Calculated properties

We ran r2SCAN on BaYZn (space group P4/mmm) and found that its resistivity times mean free path, ρλ (along c) is 33.05 10⁻¹⁶ Ω m².

We ran PBEsol on tetragonal CaAuCuGe2 (space group No. 119) and found that its resistivity times mean free path, ρλ (along c) is 10.04 10⁻¹⁶ Ω m², its Poisson's ratio (Hill average) is 0.379, its longitudinal speed of sound in a polycrystal is 3.814 km/s, its transverse speed of sound in a polycrystal is 1.684 km/s and its elastic Debye temperature is 213.8 K.